First-principles data

When the (100) surface of GdPt2Ge2 (P4/nmm) (6.4 Å film) is calculated with HSE (remark: doubtful), the spin polarisation of the electronic states near the Fermi level is 9.54 %.

When the (100) surface of orthorhombic Co5Cu2 (Immm, orthorhombic) (4.9 Å thick) is calculated with GGA-PBEsol (remark: doubtful), the spin polarisation of the electronic states near the Fermi level is -63.51 %.

When a (110) slab of MnAu8Cu2 (thickness: approx. 8 Å, indexing: ordered cell, substitution: Ag for outermost Au) is calculated with r²SCAN (remark: doubtful), the spin polarisation of the electronic states near the Fermi level is 2.01 %.

When a ruthenium atom occupying a titanium lattice site (Ru_Ti) in Cu3Au-type TiPt3 (1 out of 8) is calculated with GGA-PBEsol, the spin polarisation of the electronic states near the Fermi level is -11.75 %, the net spin magnetization integrated over the cell is 3.842 μB and the largest atomic spin magnetic moment is 2.044 μB.